Simulation summary

BaPbTi2O6 in I4mm, no. 107, F_{O} (next to 2 Ti), 1 in 24 / GGA-PBEsol / substitutional energy -0.36 eV